Crystal & Space group & Functional & Result \\
\hline
Lu2CdTe4 & Fd-3m & r2SCAN+rVV10 & frequency of the lowest Γ-point optical mode 37 cm-1; highest vibrational frequency 175 cm-1 \\
TlSbO$_3$ & P$\bar{3}$1c, trigonal & r2SCAN+rVV10 & frequency of the lowest Γ-point optical mode 28 cm-1; highest zone-centre phonon wavenumber with the longitudinal-optical (LO) correction 663 cm-1 \\
KNaSe$_2$S & P2$_1$, monoclinic & r2SCAN+rVV10 & frequency of the lowest Γ-point optical mode 45 cm-1; highest zone-centre phonon wavenumber with the longitudinal-optical (LO) correction 373 cm-1 \\
tin(IV) pyrophosphate & R$\bar{3}$, rhombohedral & r2SCAN+rVV10 & frequency of the lowest Γ-point optical mode 105 cm-1; highest zone-centre phonon wavenumber with the longitudinal-optical (LO) correction 1278 cm-1 \\
Mg$_9$Se$_8$I$_2$ & P$\bar{4}$m2, tetragonal & r2SCAN+rVV10 & frequency of the lowest Γ-point optical mode 21 cm-1; highest zone-centre phonon wavenumber with the longitudinal-optical (LO) correction 342 cm-1; lowest principal static relative permittivity 5.78 \\
K$_2$PtP$_2$ & Cmcm, orthorhombic & r2SCAN+rVV10 & frequency of the lowest Γ-point optical mode 35 cm-1; highest zone-centre phonon wavenumber with the longitudinal-optical (LO) correction 504 cm-1 \\
ZnCN2 & I-42d & r2SCAN+rVV10 & frequency of the lowest Γ-point optical mode 55 cm-1; highest zone-centre phonon wavenumber with the longitudinal-optical (LO) correction 2238 cm-1; mean polar phonon frequency 224 cm-1 \\
BaIn2Te4 & Cccm & r2SCAN+rVV10 & frequency of the lowest Γ-point optical mode 31 cm-1; highest zone-centre phonon wavenumber with the longitudinal-optical (LO) correction 196 cm-1 \\
AuSiP & R3m & r2SCAN+rVV10 & frequency of the lowest Γ-point optical mode 108 cm-1; highest zone-centre phonon wavenumber with the longitudinal-optical (LO) correction 571 cm-1 \\
KScSe$_2$ & R$\bar{3}$m, rhombohedral & r2SCAN+rVV10 & frequency of the lowest Γ-point optical mode 114 cm-1; highest zone-centre phonon wavenumber with the longitudinal-optical (LO) correction 299 cm-1 \\
Bi2HgO4 & C2/m & r2SCAN+D4 & frequency of the lowest Γ-point optical mode 57 cm-1; highest zone-centre phonon wavenumber with the longitudinal-optical (LO) correction 649 cm-1 \\
LuOI & Cmcm & r2SCAN+D4 & frequency of the lowest Γ-point optical mode 13 cm-1; highest zone-centre phonon wavenumber with the longitudinal-optical (LO) correction 539 cm-1 \\
NaAgSn$_2$Te$_3$ & R3m, rhombohedral & r2SCAN+rVV10 & frequency of the lowest Γ-point optical mode 27 cm-1; highest zone-centre phonon wavenumber with the longitudinal-optical (LO) correction 223 cm-1 \\
LiAuSe & Cmcm, orthorhombic & r2SCAN+rVV10 & frequency of the lowest Γ-point optical mode 30 cm-1; highest zone-centre phonon wavenumber with the longitudinal-optical (LO) correction 439 cm-1 \\
TiNi$_3$H$_4$ & Pm$\bar{3}$m, cubic & r²SCAN & frequency of the lowest Γ-point optical mode -324 cm-1; highest zone-centre vibrational wavenumber excluding the longitudinal-optical (LO) shift 1571 cm-1 \\
Li$_7$BaZn & Pmm2, orthorhombic & GGA-PBEsol & frequency of the lowest Γ-point optical mode 46 cm-1; highest zone-centre vibrational wavenumber excluding the longitudinal-optical (LO) shift 364 cm-1; in-phase vibration frequency of Ba and its periodic replicas 54 cm-1 \\
K$_2$PdTe$_2$ & Immm, orthorhombic & r2SCAN+rVV10 & frequency of the lowest Γ-point optical mode 20 cm-1; highest zone-centre phonon wavenumber with the longitudinal-optical (LO) correction 207 cm-1 \\
HgAlS$_2$ & Pbam, orthorhombic & r2SCAN+rVV10 & frequency of the lowest Γ-point optical mode 13 cm-1; highest zone-centre phonon wavenumber with the longitudinal-optical (LO) correction 533 cm-1 \\
ScInS$_2$ & R$\bar{3}$m, rhombohedral & r2SCAN+rVV10 & frequency of the lowest Γ-point optical mode 45 cm-1; highest zone-centre phonon wavenumber with the longitudinal-optical (LO) correction 368 cm-1 \\
KTlCl$_2$ & I4/mmm, tetragonal & r2SCAN+rVV10 & frequency of the lowest Γ-point optical mode 33 cm-1; highest zone-centre phonon wavenumber with the longitudinal-optical (LO) correction 194 cm-1; mean polar phonon frequency 74 cm-1 \\
TlF & P4/nmm & r2SCAN+rVV10 & frequency of the lowest Γ-point optical mode 38 cm-1; highest zone-centre phonon wavenumber with the longitudinal-optical (LO) correction 346 cm-1; lowest principal static relative permittivity 10.26 \\
tetragonal lead tin fluoride & - & r2SCAN+rVV10 & frequency of the lowest Γ-point optical mode -29 cm-1; highest zone-centre phonon wavenumber with the longitudinal-optical (LO) correction 446 cm-1 \\
bismuth oxyselenide & I4/mmm, tetragonal & r2SCAN+rVV10 & frequency of the lowest Γ-point optical mode 40 cm-1; highest zone-centre phonon wavenumber with the longitudinal-optical (LO) correction 519 cm-1; mean polar phonon frequency 43 cm-1 \\
AgPbCl$_3$ & R3c, rhombohedral & r2SCAN+rVV10 & frequency of the lowest Γ-point optical mode 38 cm-1; highest zone-centre phonon wavenumber with the longitudinal-optical (LO) correction 224 cm-1; mean polar phonon frequency 90 cm-1 \\